{"compound": "a-InGaZnO4", "system": "Zn atom (bonded to 4 O; 3.21 Å from the defect) at interstitial H (charge -1; as H on metal; nearest metals Zn at 1.6 Å, Zn at 1.7 Å, Zn at 3.0 Å, Ga at 3.1 Å and Zn at 3.2 Å)", "method": "LAK on r²SCAN geometries", "remark": "such values missed their lab check; a learned potential made the glass; usually not the lowest form at this charge", "C_Q(⁶⁷Zn) [MHz]": 22.3}